Computed values

compound & method & remark & result \\
\hline
A15 V$_{3}$Co & r²SCAN & doubtful & density of states within about 0.2 eV of the Fermi level 0.624 states/eV per atom \\
Cu3Au-type HfRh$_{3}$ & GGA-PBEsol & - & density of states within about 0.2 eV of the Fermi level 0.905 states/eV per atom; mean Fermi velocity 4.248 10⁵ m/s; shear modulus (Hill average) 126.1 GPa; Young's modulus (Hill average) 323.7 GPa; elastic constant C11 356.0 GPa; elastic constant C12 195.1 GPa \\